Calculated properties

wurtzite aluminum nitride, aluminum-site strontium, charge +1, spin 1, about Cs symmetry, nucleus: Al with 4 N at 1.87 to 1.90 Å, 4.5 Å from the atom with the most spin, mean of 2 alike by DD-PBE0 on HSE06 geometries (remark: the isotropic part lacks core polarization) => isotropic ²⁷Al hyperfine coupling a 2.68 MHz, axial ²⁷Al hyperfine coupling b (A∥ = a + 2b) 0.89 MHz
sapphire (alumina), aluminum-site hafnium adjacent to aluminum-site zirconium, charge +1, spin 1/2, about C3 symmetry, nucleus: Al with 6 O at 1.81 to 1.99 Å, 2.93 Å from the atom with the most spin, mean of 3 alike by HSE06 (remark: the isotropic part lacks core polarization) => isotropic ²⁷Al hyperfine coupling a 3.52 MHz, axial ²⁷Al hyperfine coupling b (A∥ = a + 2b) 0.42 MHz